Simulation summary

Crystal  Symmetry  Theory  Remark  Result
ScZrRuCo  F-43m  DFT (PBEsol)  without LO-TO splitting  highest zone-center phonon frequency 259 cm⁻¹
YAlIn2F8 (yttrium aluminum indium fluoride)  P-1, no. 2  DD-RSH-CAM  -  theoretical band gap 4.6 eV
Cd2Hg4SeS5  Cm  Stillinger-Weber (force field)  -  shear modulus (Hill average) 28.01 GPa; Young's modulus (Hill average) 73.29 GPa; highest zone-centre vibration of the computed cell 358.5 cm⁻¹; energy of mixing from CdHg2S3 and CdHg2Se3 in the Cmc21 structure 1.027 meV/atom; Poisson's ratio (Hill average) 0.308; longitudinal speed of sound in a polycrystal 3.833 km/s
CdHgSeTe  P3m1, no. 156  DFT (r2SCAN)  -  lattice constant a 4.502 Å; lattice constant c 14.70 Å; density 6.688 g/cm³; mean distance to the nearest neighbour 2.728 Å